- LuGaGeO<sub>5</sub> [Pbam, #55]: an optimally tuned hybrid with spin-orbit coupling calculated VBM–CBM gap 6.2 eV
- Ir<sub>2</sub>GeSi [Pmc2<sub>1</sub>, #26]: r2SCAN with the coupling to phonons γ (r2SCAN) 14.96 mJ/(mol K²)
- Li<sub>2</sub>ZnMo<sub>2</sub>N<sub>4</sub> [R-3m, #166]: r²SCAN volume per atom 11 Å³/atom
- Tc<sub>2</sub>Ir<sub>3</sub>Pt [Amm2, #38]: r²SCAN magnetic moment per atom 0.0 Bohr magnetons per atom
- Cu<sub>3</sub>PS<sub>4</sub> [I-42m, #121]: r²SCAN static dielectric constant κ 11
- LuLi3As2 [No. 164]: r²SCAN bulk modulus B 60 GPa
- Cs2K8U5O20 [I4/m]: HSE06 calculated VBM–CBM gap 3.8 eV
- SrCaSn2O6 [Imm2]: HSE06 E<sub>form</sub> -2.3 eV atom⁻¹
- CeIr [Cmcm, #63]: phonons alone in r2SCAN, at 300 K electron λ<sub>mfp</sub> (300 K, r2SCAN) 7.2 nm
- YF<sub>3</sub> [Cmcm, #63]: a symmetry test for polarity (on r2SCAN's structure) intrinsic coercive field 0.0 MV/cm
- ErSc<sub>3</sub>O<sub>6</sub> [Ibca, #73]: PBEsol electronic dielectric constant 4.50, minimum optical phonon frequency at q = 0 105 1/cm, maximum phonon frequency ω<sub>max</sub> at Γ (with NAC) 685 1/cm, average frequency of the IR-active modes 312 1/cm
- Li<sub>3</sub>NbO<sub>4</sub> [Cmcm, #63]: r2SCAN+rVV10 highest zone-centre vibrational wavenumber excluding the longitudinal-optical (LO) shift 818 1/cm, Raman scattering efficiency of the strongest peak in the 120–400 cm⁻¹ range 93.5 10⁻⁹ per cm and steradian, total Raman efficiency S<sub>tot</sub> in the 120–400 cm⁻¹ window without LO lines 315.3 10⁻⁹ per cm and steradian, integrated intensity of the strongest Raman peak between 120 and 400 cm⁻¹ relative to the whole spectrum 8 %
- PdIBr [P21]: HSE06+D3 volume per atom 27 Å³/atom
- PtTe [R-3m, #166]: r2SCAN+rVV10, for the best-conducting or the mean polarisation lowest plasmon energy for the electric field along the most conductive direction or averaged over directions 15.12 eV
- GaAlO3 [R32]: a calculation of effective masses (r2SCAN on HSE06's structure, without spin-orbit coupling) avg. m<sub>h</sub>* 2.69 m_e, electron density-of-states effective mass 0.34 m_e, effective electron mass m<sub>n</sub>* in the direction of lowest mass 0.34 m_e, m*<sub>e</sub> along the heaviest axis 0.37 m_e, vertical energy gap from the conduction band edge to the next band up 3.65 eV, hole DOS mass 7.98 m_e
- SnS2 [P-3c1]: r2SCAN+rVV10 calculated density 4.15 g/cm3, ΔE vs. competing phases 14 meV per atom, E<sub>coh</sub> per atom 3.71 eV atom⁻¹ [measured: SnS2 (P-3m1): cohesive energy = 3.49 eV per atom (heats of formation); SnS2 (berndtite (beta), P-3m1): density = 4.46 g/cm³]
- Cd<sub>2</sub>P<sub>2</sub>Se<sub>6</sub> [P-31m, #162]: r²SCAN electron density-of-states effective mass 0.23 m_e, effective electron mass m<sub>n</sub>* in the direction of lowest mass 0.16 m_e, m*<sub>e</sub> along the heaviest axis 0.49 m_e, vertical energy gap from the conduction band edge to the next band up 1.07 eV, hole DOS mass 1.13 m_e, lowest hole effective mass in any crystal direction 0.52 m_e
- Cs<sub>4</sub>Au<sub>2</sub>BiP [Amm2, #38]: r2SCAN+rVV10 E<sub>form</sub> -0.6 eV atom⁻¹
- beta-SrSi<sub>2</sub>: r2SCAN, for the best-conducting or the mean polarisation lowest plasmon energy for the electric field along the most conductive direction or averaged over directions 13.89 eV
- GdRh<sub>3</sub>B<sub>2</sub> [P6/mmm, #191]: PBEsol direction-averaged CLTE (PBEsol, full QHA, T = 300 K) 10.2 ppm/K, PBEsol percentage of the other modes' thermal expansion cancelled at 300 K by phonons that stiffen on expansion 0.0 %
- Cu2Pd5Pr [No. 139], (116) slab: PBEsol specific surface energy 1.6 J m-2
- SbTe<sub>3</sub> [P-3m1, #164]: optB86b-vdW volume per atom 33 Å³/atom
- Rb(AsF<sub>3</sub>)(BF<sub>4</sub>) [P-1, #2]: r²SCAN volume per atom 17 Å³/atom
- LaOBr [P4/nmm]: r2SCAN+D4 minimum optical phonon frequency at q = 0 93 1/cm, maximum phonon frequency ω<sub>max</sub> at Γ (with NAC) 529 1/cm, smallest principal static dielectric constant 11.12